Simulation summary

- GeBi2Te4 in R-3m, #166, point defect Cd_Bi, substitution level 1/8: DFT (LDA) (remark: doubtful: it includes the strain energy of another functional's geometry) substitutional energy 0.4 eV